[HSE06] GaN, Cd–Cd defect pair (Cd_Ga–Cd_Ga), charge -1, spin 1/2, about Cs symmetry, nucleus: Ga with 4 N at 1.92 to 1.96 Å, 4.59 Å from the atom with the most spin, mean of 2 alike (remark: the isotropic part lacks core polarization): principal value of A(⁶⁹Ga) closest to zero = -16.6 MHz, intermediate-magnitude principal value of the ⁶⁹Ga hyperfine tensor = -18.9 MHz, principal value of A(⁶⁹Ga) with the greatest magnitude = -19.4 MHz
[HSE06] beta-Ga2O3, Zn–Hf defect pair (Zn_Ga–Hf_Ga), charge +1, spin 1/2, on the Ga site with 4 O at a mean 1.84 Å and the Ga site with 6 O at a mean 2.00 Å, about C1 symmetry, nucleus: Ga with 4 O at 1.83 to 1.88 Å, 3.26 Å from the atom with the most spin (remark: the isotropic part lacks core polarization): principal value of A(⁶⁹Ga) closest to zero = -29.3 MHz, intermediate-magnitude principal value of the ⁶⁹Ga hyperfine tensor = -30.4 MHz, principal value of A(⁶⁹Ga) with the greatest magnitude = -31.2 MHz
[HSE06] InGaZnO4 in P2/m, In-site W, Ga and Zn ordered in rows, charge +1, spin 1, on the In site with 6 O at a mean 2.19 Å, about C2h symmetry, nucleus: Ga with 5 O at 1.86 to 2.16 Å, 3.61 Å from the atom with the most spin, mean of 2 alike (remark: sensitive to the k-mesh; rough, as it's sensitive to the k-mesh; the isotropic part lacks core polarization): principal value of A(⁶⁹Ga) closest to zero = 14.4 MHz, intermediate-magnitude principal value of the ⁶⁹Ga hyperfine tensor = 14.4 MHz, principal value of A(⁶⁹Ga) with the greatest magnitude = 16.6 MHz
[HSE06] GaAs, Se–O defect pair (Se_As–O_As), charge +1, spin 1/2, about Cs symmetry, nucleus: Ga with 4 As at 2.44 to 2.46 Å, 4.09 Å from the atom with the most spin, mean of 2 alike (remark: this charge is never the stable one; the isotropic part lacks core polarization): principal value of A(⁶⁹Ga) closest to zero = 81.2 MHz, intermediate-magnitude principal value of the ⁶⁹Ga hyperfine tensor = 83.1 MHz, principal value of A(⁶⁹Ga) with the greatest magnitude = 101 MHz
[HSE06] GaP, vacancy–Mg defect pair (V_P–Mg_Ga), charge -1, spin 1/2, about Cs symmetry, nucleus: Ga with 4 P at 2.35 to 2.36 Å, 3.95 Å from the atom with the most spin, mean of 2 alike (remark: the isotropic part lacks core polarization): principal value of A(⁶⁹Ga) closest to zero = 111 MHz, intermediate-magnitude principal value of the ⁶⁹Ga hyperfine tensor = 113 MHz, principal value of A(⁶⁹Ga) with the greatest magnitude = 130 MHz